Task: estimate the DD-PBE0 on HSE06 geometries result for Ti(i) in β-Si3N4 [P6_3/m] (charge 0, spin 1, about Ci symmetry, nucleus: N with 3 Si at 1.73 to 1.74 Å, 3.29 Å from the atom with the most spin, mean of 2 alike) (remark: this charge is never the stable one).
Answer: a_iso(¹⁴N) 2.86 MHz, dipolar hyperfine coupling T of ¹⁴N (A∥ = A_iso + 2T) 0.44 MHz, ¹⁴N nuclear quadrupole coupling constant -2.35 MHz and atomic spin population (Voronoi partitioning) 0.031 electrons